DFT results

r²SCAN+D4 predicts that a neutral cesium interstitial in Cd1 Cl5 Cs3 (I4/mcm, #140) (36-atom cell, from the pure elements) (remark: doubtful: it includes the strain energy of another functional's geometry) has a formation energy of 0.28 eV.